Computed values

amorphous InGaZnO4 generated with a cooling rate of 3 K/ps, Zn atom (bonded to 4 O at 1.88 to 2.00 Å), undefected host, quenched structure no. 8
functional: HSE06 on r²SCAN geometries
remark: such values missed their lab check; a learned potential made the glass
C_Q(⁶⁷Zn): -19.4 MHz